DFT results

Formula  Case  Functional  Remark  ¹⁷O quadrupolar coupling constant C_Q [MHz]
low-density amorphous InGaZnO₄ (5.24 g/cm³)  O atom (bonded to 3 In and 1 Zn at 2.11 to 2.29 Å), defect-free, melt-quenched sample 7  r²SCAN with semicore states  such values missed their lab check; a learned potential made the glass; the sign means little, as η is near 1  3.07
amorphous In-Ga-Zn oxide (In:Ga:Zn = 3:1:2)  O atom (bonded to 2 In and 1 Zn; 2.56 Å from the defect) at an O vacancy (charge +2; the missing O was bonded to 3 In; nearest metals In at 2.1 Å, In at 2.2 Å, In at 2.6 Å, In at 2.7 Å and Zn at 3.6 Å)  LAK on r²SCAN geometries  such values missed their lab check; a learned potential made the glass  4.55
amorphous In-Ga-Zn-O (In:Ga:Zn = 3:1:1)  O atom (bonded to 1 In, 1 Ga and 1 Zn; 3.72 Å from the defect) at an O vacancy holding one H (charge -1; as H on metal; the missing O was bonded to 2 In and 1 Zn; nearest metals In at 1.6 Å, In at 2.1 Å, In at 2.2 Å, Zn at 2.6 Å and Zn at 3.1 Å)  HSE06 on r²SCAN geometries  such values missed their lab check; a learned potential made the glass; it may ionize in a larger cell; metals trap two of the electrons, and in HSE06 such forms are almost never as stable as charge +1  4.30
amorphous In-Ga-Zn-O (In:Ga:Zn = 4:2:3)  O atom (bonded to 2 In and 2 Zn at 1.94 to 2.23 Å), defect-free, melt-quenched sample 5  LAK on r²SCAN geometries  such values missed their lab check; a learned potential made the glass  -1.48